DFT results

1. HfI2Br (C2/m), gap: HSE06, wavelength: 589, thickness: 500: r2SCAN with independent particles and HSE06's gap, at long wavelengths independent-particle refractive index in the long-wavelength limit 2.29, independent-particle birefringence Δn in the long-wavelength limit 0.341
2. orthorhombic Ga3AlN4 (Pmn2_1), gap: G0W0, wavelength: 589, thickness: 500: r2SCAN with independent particles and G0W0's gap, at long wavelengths independent-particle refractive index in the long-wavelength limit 2.13, independent-particle birefringence Δn in the long-wavelength limit 0.024
3. rhombohedral SrCaSi2F12 (R-3m), gap: G0W0, wavelength: 157, thickness: 500: r2SCAN with independent particles and G0W0's gap, at long wavelengths independent-particle refractive index in the long-wavelength limit 1.40, independent-particle birefringence Δn in the long-wavelength limit 0.016
4. trigonal MgAl2Se4 (P-3m1), gap: HSE06, wavelength: 589, thickness: 500: r2SCAN+rVV10 with independent particles and HSE06's gap, at long wavelengths independent-particle refractive index in the long-wavelength limit 2.35, independent-particle birefringence Δn in the long-wavelength limit 0.082